Task: estimate the r2SCAN+rVV10 result for the reaction O-[C4H12NSi]* + Ru(EtCp)2 → O-Ru(EtCp)* + [C4H12NSi]EtCp* (Ru(EtCp)2 = bis(ethylcyclopentadienyl)ruthenium) at a full inhibitor layer of bis(dimethylamino)dimethylsilane (bound by SiMe2(NMe2)2 + H* → SiC4H12N* + C2H7N; 2.0 per nm²), less one molecule per cell, on a-TiO2 with a surface OH coverage of 4.1 per nm² (A = 1.46 nm² per cell) (remark: not checked against measurements; one patch of a glass that a learned potential made).
Answer: reaction energy (from the separated reactants to the adsorbed products) 1.99 eV

Q: What does ωB97M-V with measured sublimation enthalpies give for MoI4(g) + 2 H2(g) → Mo(s) + 4 HI(g) (remark: this method missed its lab check)?
A: The reaction enthalpy at 298 K is -0.38 eV.

Task: estimate the r2SCAN result for an In atom (bonded to 6 O; to 5 O without the defect; 3.52 Å from the defect) at an O vacancy (charge +2; the missing O was bonded to 3 In; nearest metals In at 2.3 Å, In at 2.3 Å, In at 2.5 Å, In at 3.1 Å and In at 3.2 Å) in a-InGaZnO (In:Ga:Zn = 10:1:1) (remark: such values missed their lab check, which had only other elements; a learned potential made the glass).
Answer: quadrupole coupling C_Q of ¹¹⁵In -109 MHz and field-gradient asymmetry η 0.21

Q: What does r2SCAN give for an O atom (neighbours Ga at 1.86 Å (which has 3 O), Ga at 1.87 Å (4 O), Zn at 1.95 Å (5 O); 3.17 Å from the defect) at an O vacancy (charge +1; the missing O was bonded to 1 In, 1 Ga and 1 Zn; nearest metals Ga at 2.1 Å, In at 2.1 Å, Zn at 2.5 Å, Zn at 3.2 Å and Ga at 3.4 Å) in amorphous In-Ga-Zn oxide (In:Ga:Zn = 1:3:6) (remark: a learned potential made the glass; this form is never the stable one in HSE06)?
A: The net s spin on the atom (in its PAW sphere) is 0.006 electrons and the net p spin on the atom (in its PAW sphere) is 0.030 electrons.

Q: What does rev-vdW-DF2 give for the reaction Ta(HBr)NBr* → TaNBr* + HBr* on N-terminated ε-TaN(10-11)?
A: The Ta-Br distance in the transition state (breaking bond) is 3.49 Å, the magnitude of the transition state's imaginary frequency (rigid slab) is 17 cm-1, the net Bader charge on the adsorbate in the transition state is 0.05 e and the zero-point correction to the forward barrier is 0.00 eV.

Q: What does ωB97M-V/SMD//B3LYP-D4 give for the second intermediate in the aqueous cleavage of the Si-O bond of Si(OH)2-O in the ring Si(OH)2O(SiH2O)2 (a cluster model of strained SiO2) by H3PO4 (3 further explicit waters, etchant at 1 mol/L, associative path; at this point: adduct)?
A: The Si-O Wiberg bond order (bond to the leaving group) is 0.58, the intrinsic atomic orbital charge on the central Si is 1.88 e and the intrinsic atomic orbital charge on the leaving O is -1.02 e.

Task: estimate the r2SCAN result for an O atom (bonded to 2 In, 1 Ga and 1 Zn; 2.55 Å from the defect) at an O vacancy holding two H (charge 0; as two H on metals; the missing O was bonded to 3 In and 1 Ga; nearest metals In at 2.2 Å, In at 2.2 Å, In at 2.2 Å, Ga at 2.3 Å and In at 3.1 Å) in a-InGaZnO (In:Ga:Zn = 4:1:1) (remark: such values missed their lab check; a learned potential made the glass).
Answer: quadrupole coupling C_Q of ¹⁷O 4.35 MHz and field-gradient asymmetry η 0.35

Task: estimate the ωB97M-V/SMD//B3LYP-D4 result for aqueous Si–N bond cleavage in SiF3-NHSiH3 (Si3N4 cluster model) by H2O with the assistance of NH3 (3 additional explicit water molecules, 1 M etchant, associative mechanism) (remark: this method missed its lab check).
Answer: Gibbs energy of the reactant complex relative to the separated reactants (25 °C) 25.5 kJ/mol, Gibbs energy of the first intermediate relative to the separated reactants (adduct, 25 °C) 7.5 kJ/mol, Gibbs energy of the second intermediate relative to the separated reactants (adduct, 25 °C) -38.2 kJ/mol, Gibbs energy of the third transition state relative to the separated reactants (H transfer, 25 °C) -4.6 kJ/mol, Gibbs energy of the third intermediate relative to the separated reactants (adduct, 25 °C) -14.3 kJ/mol and Gibbs energy of the fourth intermediate relative to the separated reactants (adduct, 25 °C) -7.8 kJ/mol

Task: estimate the DD-r2SCAN result for the point defect Pt_Si in β-silicon nitride (most stable geometry for each charge state) (remark: not checked against measurements).
Answer: relaxation volume (charge 0) 5.7 Å³, slope of the formation energy with tensile biaxial strain in the (001) plane (charge 0) -178 meV/%, slope of the formation energy with tensile strain under uniaxial stress along [100] (charge 0, minimum over orientations) -244 meV/% and slope of the formation energy with tensile strain under uniaxial stress along [100] (charge 0, maximum over orientations) 60 meV/%

Q: What does optB88-vdW//PBE0-D3(BJ) give for the gas-phase reaction Al(C2H5)2(CH3O) → AlH(C2H5)(CH3O) + C2H4 (remark: the same calculation in ωB97M-V missed its lab check)?
A: The reaction enthalpy at 298 K is 109.8 kJ/mol.

Q: What does harmonic transition-state theory on RPBE//rev-vdW-DF2 give for the reaction Ru(dmpd)* + H* → Ru* + Hdmpd* on Ru(0001) (Hdmpd: 2,4-dimethyl-1,3-pentadiene, dmpd: 2,4-dimethylpentadienyl) (remark: the saddle is only one stage's, and another may be higher; DFT didn't follow the whole path)?
A: The log10 of the forward rate constant in s⁻¹ (200 °C, per site at unit coverages) is -5.6, the log10 of the forward rate constant in s⁻¹ (300 °C, per site at unit coverages) is -2.4, the log10 of the forward rate constant in s⁻¹ (400 °C, per site at unit coverages) is -0.2 and the log10 of the backward rate constant in s⁻¹ (300 °C, per site at unit coverages) is 2.1.

Q: What does LDA give for a (001)-oriented TiO2/SnO2 superlattice in the rutile structure (7 and 1 cation planes in turn, stress-free, space group Pmna, the ideal rutile cell's axes a ≤ b, single domain at 0 K and fixed strain) (remark: the same calculation in r2SCAN+rVV10 missed its lab check; undoped rutile TiO2 comes out much too soft)?
A: The mean static permittivity is 213, the static permittivity normal to the layers is 197, the static permittivity along a is 221, the static permittivity along b is 221 and the static permittivity along c is 197.

Task: estimate the scalar-relativistic PBE0 result for a two-atom system of uncharged Li and Pt in free space (lowest potential curve found, separated-atom asymptote set to zero) (remark: not checked against measurements; lacks spin-orbit coupling, which matters here).
Answer: interaction energy (1.3 Å apart) 5.598 eV, interaction energy (1.4 Å apart) 3.015 eV, interaction energy (1.5 Å apart) 1.320 eV, interaction energy (1.6 Å apart) 0.152 eV and interaction energy (1.8 Å apart) -1.614 eV

Q: What does ωB97M-V//PBE0-D3(BJ) give for the gas-phase reaction PMe2(SMe) → PMe2 + SMe (remark: not checked against measurements)?
A: The bond dissociation enthalpy at 298 K is 281.6 kJ/mol, the Gibbs energy of reaction at 298 K and 1 bar is 233 kJ/mol, the Gibbs energy of reaction at 500 K and 1 bar is 198 kJ/mol and the Gibbs energy of reaction at 700 K and 1 bar is 164 kJ/mol.

Q: What does ωB97M-V//ωB97X-D3(BJ) give for the RhCl3···SiH3 pre-reaction complex for gas-phase abstraction leading to RhCl2 + SiH3Cl (doublet spin state) (remark: not checked against measurements; a ground state's spin is unsure)?
A: The enthalpy at 298 K relative to the separated reactants is -267.9 kJ/mol.

Q: What does r2SCAN+rVV10 give for a w-GaN(0001) parallel-plate capacitor (MoSi2(110) plates, shorted, V = 0) (8 cation planes thick, tetragonal MoSi2 strained to fit the film, single domain, at the interface that the polarization points away from) (remark: not checked against measurements; the electrode is strained by up to 5.8%; an electrode reconstructed; an interface reacted)?
A: The areal density of contacts from the film's N to the electrode's Si is 6.3 per nm², the shortest length of contacts from the film's N to the electrode's Si is 1.79 Å, the mean length of contacts from the film's N to the electrode's Si is 1.81 Å, the areal density of contacts from the film's N to the electrode's Mo is 5.1 per nm², the shortest length of contacts from the film's N to the electrode's Mo is 2.32 Å and the mean length of contacts from the film's N to the electrode's Mo is 2.34 Å.

Q: What does HSE06 give for the point defect N_i in baddeleyite-type hafnia (charge +2, spin 1/2, about C1 symmetry, nucleus: O with 4 Hf at 2.08 to 2.26 Å, 2.42 Å from the atom with the most spin)?
A: The isotropic ¹⁷O hyperfine coupling a is -12.6 MHz, the axial ¹⁷O hyperfine coupling b (A∥ = a + 2b) is -3.54 MHz, the quadrupole coupling eQVzz/h of ¹⁷O is -1.17 MHz, the field-gradient asymmetry η is 0.44, the net spin on the atom (in its Voronoi cell) is 0.019 electrons and the net s spin on the atom (in its PAW sphere) is 0.002 electrons.

Q: What does r2SCAN+rVV10 give for tetragonal (P42/nmc) Hf0.5Zr0.5O2 with Mg on 3.12% of the cation sites and compensating vacancies on 1.56% of the O sites (clamped to the polar phase's (001) plane at -3% biaxial strain, in its own lowest orientation, one quasi-random Zr16Hf15MgO63 cell)?
A: The effective coordination number of O is 3.3 and the mean bond length of O is 2.128 Å.

Task: estimate the rev-vdW-DF2//r2SCAN+rVV10 result for the clean Ir(111) surface after uptake of 5.2 F atoms/nm² (surface area of 0.76 nm² per cell) (remark: r2SCAN+rVV10 missed its lab check on level shifts).
Answer: work function 7.15 eV and change in work function from the unmodified surface 1.38 eV

Q: What does B2GP-PLYP-D3(BJ)//ωB97X-D3(BJ) give for the gas-phase electron-impact dissociative ionization GaClI + e⁻ → Cl⁺ + GaI + 2e⁻ (remark: not checked against measurements)?
A: The thermochemical threshold energy at 0 K is 15.06 eV.

Task: estimate the r2SCAN+rVV10 result for S-doped wurtzite Zn0.67Mg0.33O (4.17% anion substitution) (zero stress, single Zn32Mg16O46S2 SQS, monodomain state) (remark: not checked against measurements).
Answer: elastic constant C11 202 GPa, elastic constant C12 119 GPa, elastic constant C13 105 GPa, elastic constant C33 190 GPa and elastic constant C44 42 GPa

Task: estimate the DD-RSH-CAM result for the point defect Co_i in MgO (magnesium oxide) (remark: a lower state may be missing; this method missed its lab check on levels).
Answer: emission width at 300 K (hole capture at charge +1) 0.86 eV

Task: estimate the PBEsol ΔSCF on r2SCAN+rVV10 geometries result for a C atom (in a molecule with no bond to the surface; bonded to 3 H and C; one of 6 alike) of intact adsorbed SiH2(NHtBu)2 on (101) face of alpha-cristobalite SiO2 carrying 4.9 hydroxyls per square nanometre as single silanols (0.61 nm⁻² coverage) (remark: not checked against measurements).
Answer: core-level C 1s binding-energy shift (relative to C bonded to 3 H and C in gaseous SiH2(NHtBu)2) 0.22 eV

Q: What does harmonic transition-state theory on RPBE//rev-vdW-DF2 give for the reaction Al(dmap)(CH3)* → Al(dmap)* + CH3* on Al-terminated θ-CuAl2(001) (dmap: 1-dimethylamino-2-propoxide)?
A: The log10 of the forward rate constant in s⁻¹ (200 °C) is 4.9, the log10 of the forward rate constant in s⁻¹ (300 °C) is 6.1, the log10 of the forward rate constant in s⁻¹ (400 °C) is 7.0 and the log10 of the backward rate constant in s⁻¹ (300 °C, per site at unit coverages) is 7.3.